formula & system & theory & remark & result \\
\hline
P-doped wurtzite Al0.67Sc0.33N (4.17% anion substitution) & single-domain, fully relaxed Al32Sc16P2N46 supercell, one special quasi-random structure & HSE06 hybrid DFT & the same calculation in r2SCAN+rVV10 missed its lab check & piezoelectric strain constant d33 14.7 pm/V; piezoelectric strain constant d31 -5.3 pm/V; piezoelectric strain constant d15 -2.5 pm/V; effective piezoelectric coefficient d33,f of a clamped film along c 9.17 pm/V \\
polar orthorhombic (Pca21) HfO2 with Ce on 6.25% of the cation sites, with the dopants filling adjacent cation planes in turn, normal to the polar phase's b axis & stress-free, Hf30Ce2O64 cell, single domain, axis 1 the long one and 3 along the polarization as counted from fluorite & r2SCAN meta-GGA & not checked against measurements & piezoelectric strain constant d33 -2.0 pm/V; piezoelectric strain constant d31 -3.6 pm/V; piezoelectric strain constant d32 -1.7 pm/V; piezoelectric strain constant d15 -3.0 pm/V; piezoelectric strain constant d24 6.6 pm/V; effective piezoelectric coefficient d33,f of a clamped film along c -3.62 pm/V \\
(Zn, V)-codoped w-AlN with Zn on 16.7% and V on 8.33% of cation sites & single-domain, fully relaxed Al36Zn8V4N48 supercell, one special quasi-random structure & DFT (PBEsol) & the same calculation in r2SCAN+rVV10 missed its lab check; the gap is narrow, which makes responses unsure & piezoelectric strain constant d33 6.6 pm/V; piezoelectric strain constant d31 -2.7 pm/V; piezoelectric strain constant d15 -2.8 pm/V; effective piezoelectric coefficient d33,f of a clamped film along c 4.69 pm/V \\
(Zn, Hf)-codoped w-Al0.75Sc0.25N with Zn on 2.08% and Hf on 2.08% of cation sites & single-domain, fully relaxed Al34Sc12HfZnN48 supercell, one special quasi-random structure & DFT (PBEsol) & the same calculation in r2SCAN+rVV10 missed its lab check & piezoelectric strain constant d33 18.7 pm/V; piezoelectric strain constant d31 -7.0 pm/V; piezoelectric strain constant d15 -3.1 pm/V; effective piezoelectric coefficient d33,f of a clamped film along c 10.62 pm/V \\
(Sr, Ge)-codoped w-GaN with Sr on 25% and Ge on 25% of cation sites & single-domain, fully relaxed Ga24Sr12Ge12N48 supercell, one special quasi-random structure & r²SCAN+rVV10 & this method missed its lab check; the gap is narrow, which makes responses unsure & piezoelectric strain constant d33 5.4 pm/V; piezoelectric strain constant d31 -2.2 pm/V; piezoelectric strain constant d15 -2.9 pm/V; effective piezoelectric coefficient d33,f of a clamped film along c 3.80 pm/V \\
wurtzite AlN with B on 4.17% of the cation sites and Gd on 4.17% of the cation sites & stress-free, one quasi-random Al44B2Gd2N48 cell, single domain & r2SCAN meta-GGA & the same calculation in r2SCAN+rVV10 missed its lab check & piezoelectric strain constant d33 5.3 pm/V; piezoelectric strain constant d31 -2.2 pm/V; piezoelectric strain constant d15 -2.6 pm/V; effective piezoelectric coefficient d33,f of a clamped film along c 3.97 pm/V \\
w-AlN:In with In at 4.17% of cation sites & single-domain, fully relaxed Al46In2N48 supercell, one special quasi-random structure & DFT-LDA & the same calculation in r2SCAN+rVV10 missed its lab check & piezoelectric strain constant d33 5.8 pm/V; piezoelectric strain constant d31 -2.5 pm/V; piezoelectric strain constant d15 -3.4 pm/V; effective piezoelectric coefficient d33,f of a clamped film along c 4.33 pm/V \\
w-Al0.67Sc0.33N:Lu with Lu at 8.33% of cation sites & single-domain, fully relaxed Al28Sc16Lu4N48 supercell, one special quasi-random structure & DFT (PBEsol) & the same calculation in r2SCAN+rVV10 missed its lab check & piezoelectric strain constant d33 41.1 pm/V; piezoelectric strain constant d31 -14.8 pm/V; piezoelectric strain constant d15 -2.5 pm/V; effective piezoelectric coefficient d33,f of a clamped film along c 17.25 pm/V \\
polar orthorhombic (Pca21) ZrO2 with Ge on 6.25% of the cation sites, with the dopants filling adjacent cation planes in turn, normal to the polar phase's c axis & stress-free, Zr30Ge2O64 cell, single domain, axis 1 the long one and 3 along the polarization as counted from fluorite & r²SCAN+rVV10 & not checked against measurements; uncertain, as one strain is very soft & piezoelectric strain constant d33 1.3 pm/V; piezoelectric strain constant d31 -2.1 pm/V; piezoelectric strain constant d32 -19.7 pm/V; piezoelectric strain constant d15 -53.9 pm/V; piezoelectric strain constant d24 4.9 pm/V \\
polar orthorhombic (Pca2_1) Hf0.5Zr0.5O2, Al on 6.25% of cation sites, Sc on 6.25% of cation sites, compensating O vacancies on 3.12% of O sites & at zero stress, single quasirandom Hf14Zr14Al2Sc2O62 supercell without domain walls, tensor axes: 1 long axis, 3 along P (P = 0 in fluorite) & HSE06 hybrid DFT & not checked against measurements; a more distorted form of the stress-free polar phase is lower; uncertain, as one strain is very soft & piezoelectric strain constant d33 -4.3 pm/V; piezoelectric strain constant d31 0.8 pm/V; piezoelectric strain constant d32 -8.8 pm/V; piezoelectric strain constant d15 2.2 pm/V; piezoelectric strain constant d24 26.8 pm/V \\
Y-doped polar orthorhombic HfO2 (Pca2₁) with Y on 6.25% of cation sites and charge-compensating vacancies on 1.56% of O sites & at zero stress, single quasirandom Hf30Y2O63 supercell without domain walls, tensor axes: 1 long axis, 3 along P (P = 0 in fluorite) & r2SCAN meta-GGA & not checked against measurements & piezoelectric strain constant d33 -1.6 pm/V; piezoelectric strain constant d31 -3.2 pm/V; piezoelectric strain constant d32 -1.9 pm/V; piezoelectric strain constant d15 -3.2 pm/V; piezoelectric strain constant d24 6.6 pm/V; effective piezoelectric coefficient d33,f of a clamped film along c -3.09 pm/V \\
polar orthorhombic (Pca21) HfO2 with Al on 12.5% of the cation sites and compensating vacancies on 3.12% of the O sites, with the dopants filling adjacent cation planes in turn, normal to the polar phase's b axis & cell and ions relaxed to zero stress, Hf28Al4O62 cell, single-domain state, 1 along the long axis, 3 along P measured from the fluorite phase & DFT-LDA & not checked against measurements & piezoelectric strain constant d33 -3.1 pm/V; piezoelectric strain constant d31 -1.2 pm/V; piezoelectric strain constant d32 -1.6 pm/V; piezoelectric strain constant d15 -1.9 pm/V; piezoelectric strain constant d24 5.9 pm/V; effective piezoelectric coefficient d33,f of a clamped film along c -4.12 pm/V \\
wurtzite AlN with B on 8.33% of the cation sites and Gd on 8.33% of the cation sites & stress-free, one quasi-random Al40B4Gd4N48 cell, single domain & DFT (PBEsol) & the same calculation in r2SCAN+rVV10 missed its lab check & piezoelectric strain constant d33 8.5 pm/V; piezoelectric strain constant d31 -3.4 pm/V; piezoelectric strain constant d15 -3.7 pm/V; effective piezoelectric coefficient d33,f of a clamped film along c 5.89 pm/V \\
La,Nb-codoped polar orthorhombic ZrO2 (Pca2₁) with 3.12% La and 3.12% Nb on the cation sites & at zero stress, single quasirandom Zr30LaNbO64 supercell without domain walls, tensor axes: 1 long axis, 3 along P (P = 0 in fluorite) & r2SCAN meta-GGA & not checked against measurements & piezoelectric strain constant d33 -2.2 pm/V; piezoelectric strain constant d31 -5.6 pm/V; piezoelectric strain constant d32 -2.6 pm/V; piezoelectric strain constant d15 -4.3 pm/V; piezoelectric strain constant d24 9.5 pm/V; effective piezoelectric coefficient d33,f of a clamped film along c -4.53 pm/V \\
w-Al0.67Sc0.33N:Y with Y at 8.33% of cation sites & single-domain, fully relaxed Al28Sc16Y4N48 supercell, one special quasi-random structure & r²SCAN+rVV10 & this method missed its lab check & piezoelectric strain constant d33 27.2 pm/V; piezoelectric strain constant d31 -10.2 pm/V; piezoelectric strain constant d15 -2.9 pm/V; effective piezoelectric coefficient d33,f of a clamped film along c 13.34 pm/V \\
vacancy-compensated HfO2:Y (space group Pca21, 6.25 at.% Y on a cation basis, 1.56% of O sites empty, dopants filling neighboring cation planes ⊥ c in turn) & cell and ions relaxed to zero stress, Hf30Y2O63 cell, single-domain state, 1 along the long axis, 3 along P measured from the fluorite phase & r²SCAN+rVV10 & not checked against measurements & piezoelectric strain constant d33 -2.2 pm/V; piezoelectric strain constant d31 -1.9 pm/V; piezoelectric strain constant d32 -2.2 pm/V; piezoelectric strain constant d15 -1.9 pm/V; piezoelectric strain constant d24 6.7 pm/V; effective piezoelectric coefficient d33,f of a clamped film along c -3.55 pm/V \\
o-Hf0.75Zr0.25O2 (Pca2₁, polar) & at zero stress, single quasirandom Hf24Zr8O64 supercell without domain walls, tensor axes: 1 long axis, 3 along P (P = 0 in fluorite) & r2SCAN meta-GGA & not checked against measurements & piezoelectric strain constant d33 -1.7 pm/V; piezoelectric strain constant d31 -3.6 pm/V; piezoelectric strain constant d32 -2.0 pm/V; piezoelectric strain constant d15 -3.2 pm/V; piezoelectric strain constant d24 6.9 pm/V; effective piezoelectric coefficient d33,f of a clamped film along c -3.28 pm/V \\
Al-substituted wurtzite Zn0.67Mg0.33O (cation-site fraction 12.5%) with compensating cation vacancies (cation-site fraction 6.25%) & single-domain, fully relaxed Zn23Mg16Al6O48 supercell, one special quasi-random structure & DFT-LDA & the same calculation in r2SCAN+rVV10 missed its lab check & piezoelectric strain constant d33 20.8 pm/V; piezoelectric strain constant d31 -8.6 pm/V; piezoelectric strain constant d15 -10.6 pm/V; effective piezoelectric coefficient d33,f of a clamped film along c 10.47 pm/V \\
Gd-doped polar orthorhombic HfO2 (Pca2₁) with Gd on 12.5% of cation sites and charge-compensating vacancies on 3.12% of O sites & at zero stress, single quasirandom Hf28Gd4O62 supercell without domain walls, tensor axes: 1 long axis, 3 along P (P = 0 in fluorite) & r2SCAN meta-GGA & not checked against measurements & piezoelectric strain constant d33 -1.0 pm/V; piezoelectric strain constant d31 -0.4 pm/V; piezoelectric strain constant d32 -2.4 pm/V; piezoelectric strain constant d15 1.3 pm/V; piezoelectric strain constant d24 8.0 pm/V; effective piezoelectric coefficient d33,f of a clamped film along c -1.91 pm/V \\
(Zn, Hf)-codoped w-Al0.67Sc0.33N with Zn on 4.17% and Hf on 4.17% of cation sites & single-domain, fully relaxed Al28Sc16Hf2Zn2N48 supercell, one special quasi-random structure & HSE06 hybrid DFT & the same calculation in r2SCAN+rVV10 missed its lab check & piezoelectric strain constant d33 28.6 pm/V; piezoelectric strain constant d31 -10.2 pm/V; piezoelectric strain constant d15 -2.3 pm/V; effective piezoelectric coefficient d33,f of a clamped film along c 14.19 pm/V \\
In-substituted wurtzite AlN (16.7% of all cation sites) with neighboring c-plane cation layers filled one by one & monodomain state, Al40In8N48 cell at its equilibrium lattice parameters & r2SCAN meta-GGA & the same calculation in r2SCAN+rVV10 missed its lab check & piezoelectric strain constant d33 4.6 pm/V; piezoelectric strain constant d31 -2.1 pm/V; piezoelectric strain constant d15 -3.7 pm/V; effective piezoelectric coefficient d33,f of a clamped film along c 3.40 pm/V \\
Y,Nb-codoped polar orthorhombic ZrO2 (Pca2₁) with 3.12% Y and 3.12% Nb on the cation sites & at zero stress, single quasirandom Zr30YNbO64 supercell without domain walls, tensor axes: 1 long axis, 3 along P (P = 0 in fluorite) & DFT-LDA & not checked against measurements & piezoelectric strain constant d33 -3.6 pm/V; piezoelectric strain constant d31 -1.0 pm/V; piezoelectric strain constant d32 -2.8 pm/V; piezoelectric strain constant d15 -2.1 pm/V; piezoelectric strain constant d24 9.3 pm/V; effective piezoelectric coefficient d33,f of a clamped film along c -4.90 pm/V \\
polar orthorhombic (Pca2_1) HfO2, Al on 6.25% of cation sites, Sc on 6.25% of cation sites, compensating O vacancies on 3.12% of O sites & at zero stress, single quasirandom Hf28Al2Sc2O62 supercell without domain walls, tensor axes: 1 long axis, 3 along P (P = 0 in fluorite) & DFT (PBEsol) & not checked against measurements; uncertain, as one strain is very soft; functionals disagree widely & piezoelectric strain constant d33 10.0 pm/V \\
Gd,Ta-codoped polar orthorhombic HfO2 (Pca2₁) with 3.12% Gd and 3.12% Ta on the cation sites & at zero stress, single quasirandom Hf30GdTaO64 supercell without domain walls, tensor axes: 1 long axis, 3 along P (P = 0 in fluorite) & DFT-LDA & not checked against measurements & piezoelectric strain constant d33 -2.7 pm/V; piezoelectric strain constant d31 -1.6 pm/V; piezoelectric strain constant d32 -1.8 pm/V; piezoelectric strain constant d15 -1.6 pm/V; piezoelectric strain constant d24 7.7 pm/V; effective piezoelectric coefficient d33,f of a clamped film along c -3.84 pm/V \\
wurtzite Al0.75Sc0.25N with 8.33% Zn on the cation sublattice and 8.33% O on the anion sublattice & single-domain, fully relaxed Al32Sc12Zn4N44O4 supercell, one special quasi-random structure & r2SCAN meta-GGA & the same calculation in r2SCAN+rVV10 missed its lab check & piezoelectric strain constant d33 15.7 pm/V; piezoelectric strain constant d31 -5.8 pm/V; piezoelectric strain constant d15 -2.7 pm/V; effective piezoelectric coefficient d33,f of a clamped film along c 9.59 pm/V \\
wurtzite Al0.75Sc0.25N with O on 6.25% of the anion sites and compensating vacancies on 2.08% of the cation sites & stress-free, one quasi-random Al35Sc12N45O3 cell, single domain & HSE06 hybrid DFT & the same calculation in r2SCAN+rVV10 missed its lab check & piezoelectric strain constant d33 12.7 pm/V; piezoelectric strain constant d31 -4.7 pm/V; piezoelectric strain constant d15 -2.5 pm/V; effective piezoelectric coefficient d33,f of a clamped film along c 8.17 pm/V \\
wurtzite Al0.67Sc0.33N with 2.08% Ti on the cation sublattice and 2.08% C on the anion sublattice & single-domain, fully relaxed Al31Sc16TiCN47 supercell, one special quasi-random structure & r²SCAN+rVV10 & this method missed its lab check & piezoelectric strain constant d33 24.8 pm/V; piezoelectric strain constant d31 -8.8 pm/V; piezoelectric strain constant d15 -2.1 pm/V; effective piezoelectric coefficient d33,f of a clamped film along c 12.99 pm/V \\
S-doped wurtzite ZnO (4.17% anion substitution) & monodomain state, Zn48O46S2 cell at its equilibrium lattice parameters & r²SCAN+rVV10 & this method missed its lab check & piezoelectric strain constant d33 12.2 pm/V; piezoelectric strain constant d31 -6.1 pm/V; piezoelectric strain constant d15 -14.1 pm/V; effective piezoelectric coefficient d33,f of a clamped film along c 5.90 pm/V \\
Pb-doped polar orthorhombic HfO2 (Pca2₁) with Pb on 6.25% of cation sites and charge-compensating vacancies on 3.12% of O sites & at zero stress, single quasirandom Hf30Pb2O62 supercell without domain walls, tensor axes: 1 long axis, 3 along P (P = 0 in fluorite) & DFT-LDA & not checked against measurements & piezoelectric strain constant d33 -2.4 pm/V; piezoelectric strain constant d31 -1.7 pm/V; piezoelectric strain constant d32 -2.9 pm/V; piezoelectric strain constant d15 -1.7 pm/V; piezoelectric strain constant d24 6.8 pm/V; effective piezoelectric coefficient d33,f of a clamped film along c -3.94 pm/V \\
wurtzite AlN doped with B (16.7% of all cation sites), with the dopants restricted to alternating c-planes & monodomain state, Al40B8N48 cell at its equilibrium lattice parameters & DFT (PBEsol) & the same calculation in r2SCAN+rVV10 missed its lab check & piezoelectric strain constant d33 5.6 pm/V; piezoelectric strain constant d31 -2.2 pm/V; piezoelectric strain constant d15 -2.4 pm/V; effective piezoelectric coefficient d33,f of a clamped film along c 4.29 pm/V \\
(Ca, Ge)-codoped w-GaN with Ca on 8.33% and Ge on 8.33% of cation sites & single-domain, fully relaxed Ga40Ca4Ge4N48 supercell, one special quasi-random structure & DFT-LDA & the same calculation in r2SCAN+rVV10 missed its lab check & piezoelectric strain constant d33 3.7 pm/V; piezoelectric strain constant d31 -1.8 pm/V; piezoelectric strain constant d15 -4.4 pm/V; effective piezoelectric coefficient d33,f of a clamped film along c 2.52 pm/V \\
(Mg, Mo)-codoped w-GaN with Mg on 25% and Mo on 8.33% of cation sites & single-domain, fully relaxed Ga32Mg12Mo4N48 supercell, one special quasi-random structure & HSE06 hybrid DFT & the same calculation in r2SCAN+rVV10 missed its lab check & piezoelectric strain constant d33 4.6 pm/V; piezoelectric strain constant d31 -1.9 pm/V; piezoelectric strain constant d15 -2.7 pm/V; effective piezoelectric coefficient d33,f of a clamped film along c 3.40 pm/V \\